Calculated properties

wurtzite GaN (P63mc), Mn on Ga's site next to interstitial N, charge 0, spin 5/2, about C1 symmetry by DD-PBE0 on HSE06 geometries (remark: a state with opposed spins is lower; not HSE06's ground state) => net spin on all the Ga atoms 0.15 electrons, net spin on all the Mn atoms 3.83 electrons, net spin on all the N atoms 1.02 electrons